DFT results

crystal & symmetry & functional & result \\
\hline
ScPdB & Pmmm & r2SCAN & shear modulus 79 GPa; Young's modulus 203 GPa \\
Ni2MnGeO6 & R3 & r2SCAN+U & formation energy from the elements -1.59 eV atom⁻¹ \\